Simulation summary

LaNi₄Al in Cmmm, orthorhombic by r²SCAN -> ⟨V_Bader⟩(La) 19.7 Å³, ⟨V_Bader⟩(Ni) 15.1 Å³, ⟨V_Bader⟩(Al) 7.8 Å³
Zr₂O in P312, trigonal by r²SCAN -> ⟨V_Bader⟩(Zr) 18.9 Å³, ⟨V_Bader⟩(O) 10.4 Å³